First-principles data

* bare (111)-oriented rhodium surface, surface Rh atom (bonded to H and 9 Rh; level with the adsorbate-free surface's top heavy atom; one of 6 alike) beside reacted SiH3Cl (split into ClSi (on Rh) and 3 × H (on Rh)), coverage 1.01 per nm²: RPBE ΔSCF on r²SCAN+rVV10 geometries (remark: its lab check passed, but had no case like this; other products may be lower) Rh 3d5/2 binding energy (referenced to the Fermi level, calibrated to one measured line) 306.83 eV, EB(Rh 3d5/2) − EB(substrate Rh 3d5/2) -0.39 eV